DFT results

When tetragonal In5Bi3 (I4/mcm) (r2SCAN structure) is calculated with PBEsol + Boltzmann transport with a constant mean free path (remark: the same calculation in r2SCAN missed its lab check; without dispersion, so weakly bound layers or chains may lie too far apart; a component's sign depends on the scattering that is assumed; may not be converged), the ordinary weak-field Hall coefficient at 295 K (negative if electron-like) (field along a) is -3.31 ×10⁻¹⁰ m³/C, the ordinary weak-field Hall coefficient at 295 K (negative if electron-like) (field along c) is 0.091 ×10⁻¹⁰ m³/C and the ordinary weak-field Hall coefficient at 295 K (negative if electron-like) (averaged over directions) is -2.17 ×10⁻¹⁰ m³/C.

When the reaction Ru(tmm)(CO)3 → Ru(tmm)(CO)2* + CO (Ru(tmm)(CO)3 = tricarbonyl(trimethylenemethane)ruthenium) at a full inhibitor layer of 3-hexyne (bound by hexyne + H* → C6H11*; 2.7 per nm²), less one molecule per cell, on a-TiO2 with an OH site density of 4.1 sites/nm² (1.46 nm² cell) is calculated with r²SCAN+rVV10 (remark: an unconfirmed saddle; one patch of a glass that a learned potential made), the Bader charge of the reacting O atom at the transition state is -1.09 e, the Bader charge of the reacting Ru atom at the transition state is 0.89 e and the Bader charge of the reacting C atom at the transition state is 1.15 e.

When C14 SrMg2 (P63/mmc) (r2SCAN structure) is calculated with r²SCAN with spin–orbit coupling, the mean Fermi velocity is 5.32 ×10⁵ m/s.

When the NH3-assisted aqueous-phase reaction GeH2(GeH3)-GeH3 + H2O (Ge–Ge cleavage, Ge cluster model) (3 further explicit waters, etchant at 1 mol/L, direct path with no adduct) is calculated with LC-ωPBE-D3(BJ)/SMD//B3LYP-D4 (remark: this method missed its lab check; ωB97M-V's barriers for Ge and SiGe are far above those from measured etch rates), the Gibbs energy barrier at 25 °C (largest rise from the reactants or any minimum reached first) is 145.5 kJ/mol and the log10 of the Eyring rate per bond in s⁻¹ (25 °C, 1 mol/L of etchant) is -12.7.

When gaseous MoO2(OH)2 (name: dihydroxodioxomolybdenum) is calculated with ωB97X-D3(BJ), the zero-point energy is 0.910 eV, the lowest harmonic wavenumber is 211 cm-1 and the highest harmonic wavenumber is 3904 cm-1.

We ran vdW-DF2 on SiH3(NiPr2) on bare θ-TaN(0001) with an Ta outermost layer (coverage 1.12 per nm², intact) (remark: the same calculation in r2SCAN+rVV10 missed its lab check; the surface is metastable, as it has a lower form; at best metastable, as a reacted form is lower in r2SCAN+rVV10) and found that its adsorption energy (negative if bound) is -1.88 eV.

When a single P adatom on bare TiN(100) is calculated with rev-vdW-DF2 (remark: not checked against measurements), the adsorption energy from the free atom (negative if bound) is -3.747 eV.

We ran DFT-r2SCAN on an H atom (neighbours Zn at 1.79 Å (which has 4 O), Ga at 1.95 Å (5 O); nearest O at 2.37 and 2.49 Å) at interstitial H (charge 0; as H on metal; nearest metals Zn at 1.8 Å, Ga at 1.9 Å, Ga at 2.8 Å, Ga at 2.8 Å and Zn at 3.1 Å) in amorphous multicomponent oxide with In, Ga and Zn cations in a mole ratio of 1:3:2 (remark: a learned potential made the glass; this form is never the stable one in HSE06) and found that its isotropic ¹H hyperfine coupling is 748 MHz, its principal ¹H hyperfine value (smallest in size) is 746 MHz, its principal ¹H hyperfine value (middle in size) is 746 MHz and its principal ¹H hyperfine value (largest in size) is 752 MHz.

We ran ωB97M-V//r²SCAN+rVV10 on the reaction B2H6 → B2H6* (in which its B-H bond parts) on a-Si3N4 surface bearing 4.3 NH2 groups and 4.3 NH groups per nm² (1.16 nm² cell) (remark: r2SCAN+rVV10 missed its lab check on barriers; its edge-sharing tetrahedra may be unusually reactive; one patch of a glass that a learned potential made; the slab has a lower form) and found that its activation barrier (from the adsorbed state) is 0.16 eV and its transition-state energy (relative to the separated reactants) is -0.27 eV.

We ran ωB97M-V/C-PCM//B3LYP-D4 on the aqueous cleavage of the Si-H bond of Si(OSiH3)3-H (a cluster model of silicon's native oxide) by OH⁻ with N(CH3)4⁺ (3 further explicit waters, etchant at 1 mol/L, its parts already together, associative path) (remark: this method missed its lab check) and found that its Gibbs energy of the product complex relative to the separated reactants (25 °C) is -108.0 kJ/mol.

When the band of the bend of OH bonded to Si (mixed with the Si-O stretch of OH bonded to Si; motion of the slab's own bonds; the higher in wavenumber of 2 such; one mode per cell) at the reacting site before the step O-H* + SiH2I2 → O-SiH2I* + HI on a-SiO2 terminated by OH at an areal density of 4.1 nm⁻² (1.5 nm² cell) is calculated with rev-vdW-DF2 (remark: not checked against measurements; one small patch, and a learned potential made the glass; less sure, as it couples to atoms that were held), the infrared intensity (per cell, field normal to the surface) is 87 km/mol.

We ran scalar-relativistic ωB97M-V on an isolated pair of neutral B and Ta atoms (lowest electronic state found, classical scattering by the repulsive part of the potential, by centre-of-mass energy) (remark: not checked against measurements) and found that its momentum-transfer cross section (at 100 eV) is 2.49 Å², its momentum-transfer cross section (at 300 eV) is 1.46 Å², its momentum-transfer cross section (at 1000 eV) is 0.704 Å² and its momentum-transfer cross section (at 3000 eV) is 0.321 Å².

When Ge on Al's site next to interstitial H in α-Al2O3 (R-3c) (charge +1, spin 1/2, about C1 symmetry, nucleus: O with 3 Al at 1.85 to 1.96 Å and 1 Ge at 2.14 Å, 2.14 Å from the atom with the most spin) is calculated with PBEsol on HSE06 geometries (remark: this charge is never the stable one), the isotropic ¹⁷O hyperfine coupling a is -61.5 MHz, the axial ¹⁷O hyperfine coupling b (A∥ = a + 2b) is -13.7 MHz, the quadrupole coupling eQVzz/h of ¹⁷O is 2.19 MHz and the net spin on the atom (in its Voronoi cell) is 0.087 electrons.

We ran DFT-r2SCAN on H migration by the interstitial mechanism in TiSi2 (Fddd) (with a the shortest axis and c the longest, at the highest saddle for diffusion within the (001) plane, H next to 2 Si and 1 Ti) and found that its vibrational energy ħω of H in the fixed host (lower of two modes across the path) is 186 meV and its vibrational energy ħω of H in the fixed host (higher of two modes across the path) is 187 meV.

When Ca-substituted wurtzite GaN, 12.5% on cation sites, with 4.17% of N sites vacant to compensate (stress-free, one quasi-random Ga42Ca6N46 cell) is calculated with DFT-HSE06 (remark: not checked against measurements), the lattice constant a is 3.262 Å and the lattice constant c is 5.217 Å.

We ran ωB97X-D3(BJ) on gaseous TeCl2⁻ (doublet, anion of: tellurium dichloride) and found that its harmonic wavenumber (mode 1 of 4 in ascending order) is 24 cm-1, its harmonic wavenumber (mode 2 of 4 in ascending order) is 80 cm-1, its harmonic wavenumber (mode 3 of 4 in ascending order) is 218 cm-1 and its harmonic wavenumber (mode 4 of 4 in ascending order) is 261 cm-1.